First-principles data

With EAM (force field), we obtain for MgZr2Pt in P4mm a V/N of 21 Å³ per atom. With r2SCAN+SOC, we obtain for Nb substituting for V (next to 4 Al, 1 Mn and 9 V) in V4MnAl in P4/mmm (1 in 16) an electronic DOS in a window of about ±0.4 eV centered on the Fermi energy of 1.002 states/eV per atom.